compound  symmetry  case  theory  remark  magnetic moment per atom [Bohr magnetons per atom]
MnBPb  P21/m  -  DFT-LDA  -  0.98
VSi2C3  Cm  -  MN15-L  -  0.17
Ti₂MnPt₂CuIn₂  P4̄m2  -  PBEsol+SOC  -  0.24
TiFeCoIn  F4̄3m  lattice parameters set to TiFeCoAl values  GGA-PBEsol  -  0.00
CaNiO₃  Pm3̄m  -  r2SCAN+rVV10  doubtful  0.01
Ru₅Co₂Ni₅  C2/m  lattice parameters set to Fe₅Co₂Ni₅ values  HSE06 hybrid DFT  -  0.85
Cr₄FeAl₂O  P3̄m1  -  TASK  -  1.34
YCrO3  Pnma  -0.8% uniaxial strain along [100]  HSE06 hybrid DFT  not the ground state  0.60